Crystal, Symmetry, Case, Functional, Remark, Result
single gas-phase pair of neutral O and I atoms, -, "lowest state identified, atoms colliding head-on, vs. initial relative kinetic energy", scalar-relativistic Hartree-Fock, not checked against measurements, minimum internuclear distance at a collision energy of 1000 eV 0.4756 Å; minimum internuclear distance at a collision energy of 3000 eV 0.3076 Å
BN, F-43m, "cobalt-for-boron substitution (Co(B)), best-case growth conditions for incorporation, μ_Co = 0 eV and μ_B = -1.6 eV with the elemental standard states as zero", r2SCAN with HSE06 band edges, not checked against measurements, formation energy at the VBM for charge state +2 3.19 eV; formation energy at the VBM for charge state +1 3.80 eV; formation energy at the VBM for charge state 0 5.41 eV; formation energy at the VBM for charge state -1 8.08 eV; formation energy at the VBM for charge state -2 14.00 eV; formation energy ΔE_f with the Fermi level at the center of the bandgap 5.18 eV
amorphous indium-zinc oxide (1:2 In:Zn), -, "Zn atom (bonded to 5 O; 3.81 Å from the defect) at an O vacancy (charge +2; the missing O was bonded to 3 In and 2 Zn; nearest metals Zn at 2.2 Å, In at 2.4 Å, In at 2.4 Å, Zn at 2.4 Å and In at 2.6 Å)", HSE06 on r2SCAN geometries, "such values missed their lab check; a learned potential made the glass; the sign means little, as η is near 1", ⁶⁷Zn quadrupolar coupling constant C_Q -30.9 MHz
"AlN(10-10), with one NH2 on each top Al and one H on each top N", -, "C atom (in C2H6Al; bonded to 3 H and Al; one of 2 alike) of the adsorbed product of the step N-H* + AlMe3 → N-AlMe2* + CH4, coverage 1.08 per nm²", r2SCAN ΔSCF on r2SCAN+rVV10 geometries, "its lab check passed, but had no case like this; the product may have lower forms", "C 1s core ionization energy (relative to the vacuum level of the surface with no adsorbate, calibrated using one experimental peak) 287.75 eV"
ordered Hf₀.₅Zr₀.₅O₂, Pc, "silicon-for-hafnium substitution (Si(Hf)), polar orthorhombic phase, Hf and Zr in alternate (001) planes, charge -1, spin 1/2, about C1 symmetry, nucleus: O with 1 Si at 1.67 Å, 1 Hf at 2.17 Å and 1 Zr at 2.24 Å, 1.67 Å from the atom with the most spin", HSE, -, principal component of A(¹⁷O) with the smallest absolute value -55.9 MHz; oxygen-17 hyperfine interaction tensor eigenvalue with the middle absolute value -56.9 MHz; ¹⁷O principal hyperfine coupling constant (largest in magnitude) -88.4 MHz; core contribution to the ¹⁷O Fermi contact term 7.44 MHz
α-cristobalite SiO₂(101) slab with single (Q3) silanols at a coverage of 4.9 nm⁻², -, "O atom (in C4H12NO3Si; bonded to C and O; accepting an H bond from O) of the adsorbed product of the step O-SiMe2(NMe2)* + O3 → O-SiMe(NMe2)(CH2-OOOH)* (earlier: SiMe2(NMe2)2 binds at O-H and loses NMe2 as HNMe2), adsorbate coverage of 0.61 per nm²", HSE06 ΔSCF on r2SCAN+rVV10 geometries, not checked against measurements; the product may have lower forms, ΔE_B(O 1s) relative to O-bound O in O₃ gas -2.28 eV
amorphous indium-zinc oxide (1:3 In:Zn), -, "O atom (bonded to 1 In and 3 Zn; 3.09 Å from the defect) at an O vacancy holding one H (charge +1; as H on metal; the missing O was bonded to 1 In and 3 Zn; nearest metals Zn at 1.7 Å, In at 2.1 Å, Zn at 2.2 Å, Zn at 2.5 Å and Zn at 3.1 Å)", LAK on r2SCAN geometries, such values missed their lab check; a learned potential made the glass, C_Q(¹⁷O) 2.23 MHz
antiparallel HfSe₂ homobilayer switching from AbC AcB to AbC BaC stacking by interlayer sliding, -, "4 GPa pressure applied perpendicular to the layers, first letter is the lowest site, anion sites in capitals", HSE06-D3(BJ) on r2SCAN+rVV10 geometries, not checked against measurements, "change in the electrostatic potential discontinuity, top-side minus bottom-side vacuum -148.5 mV; reversible 2D polarisation P_⊥ (half the absolute change in perpendicular dipole moment per unit area) 0.657 pC/m"
gas-phase reaction CH3NHCN → CH3NCN + H, -, -, PBE0-D3(BJ), not checked against measurements, reaction enthalpy Δ_rH at T = 298 K 361.8 kJ/mol; reaction entropy ΔS at T = 298 K and p = 1 bar 114 J/(mol K)
the asymmetric 87° grain boundary (1 -1 4)/(-1 1 -1) in L10 TiAl, -, -, PBEsol + Landauer transport, "the same calculation in r2SCAN missed its lab check on pure metals' clean boundaries; a form of nearly equal energy has another resistance; without spin, though a magnetic state lies lower", "area-normalized resistance 1.69 fΩ m²; average electron reflection coefficient, incident from the (1 -1 4) grain 56.5 %; average electron reflection coefficient, incident from the (-1 1 -1) grain 60.5 %; ballistic Landauer conductance per unit area 0.3467 ×10¹⁵ S/m²"
gas-phase dissociation SeCl(NHMe)⁺ → Se(NHMe) + Cl⁺, -, -, ωB97M-V//ωB97X-D3(BJ), not checked against measurements, D(0 K) 7.13 eV
5-layer WSe₂ slab with the stacking sequence AbA-BcB-AbA-CaC-AbA, -, "site letters run upward through the stack, cations lowercase and anions uppercase", HSE06 on r2SCAN+rVV10 geometries, not checked against measurements, average electrostatic potential at the atoms of layer 2 relative to those of layer 1 (layers numbered from the bottom) -36.0 mV; average electrostatic potential at the atoms of layer 3 relative to those of layer 2 (layers numbered from the bottom) 45.0 mV; average electrostatic potential at the atoms of layer 4 relative to those of layer 3 (layers numbered from the bottom) 44.9 mV; average electrostatic potential at the atoms of layer 5 relative to those of layer 4 (layers numbered from the bottom) -51.3 mV
W(110)/a-HfO₂/W(110) (+6.2 O/nm²), -, O atom (bonded to 3 Hf at 2.02 to 2.07 Å; 4.0 Å into the amorphous HfO2 from the electrode's outer plane) in a stack, r²SCAN, "one small model of the interface; the stack has a lower, rebuilt form", ground-state atoms-in-molecules (AIM) charge on O -1.34 e; occupancy gain of the atom carrying the core hole (states within about ±1 eV of E_F) 0.00
reaction PtBr₄⁺(g) → PtBr₃(g) + Br⁺(g), -, -, ωB97M-V//ωB97X-D3(BJ), not checked against measurements; a ground state's spin is unsure, D(0 K) 3.52 eV
the gas-phase dissociative electron attachment e⁻ + NbOCl2 → NbCl2⁻ + O, -, -, PBE0-D3(BJ)//ωB97X-D3(BJ), not checked against measurements; a ground state's spin is unsure, minimum energy thermochemically required for the reaction at 0 K 6.03 eV
O₂ as a molecular interstitial in an amorphous InGaZnO₄ model obtained by cooling at 270 K ps⁻¹, -, "at a site beside a void where it rests at charge 0 as a triplet O2 molecule, with O bonded to In at 2.60 Å, and O bonded to Zn at 2.37 Å", r²SCAN, "a learned potential made the glass; not checked against measurements, and a related check on crystals missed; one site in one model", E_c − ε(0/2-) 0.54 eV; E_c − ε(0/-) 0.71 eV; E_c − ε(-/2-) 0.36 eV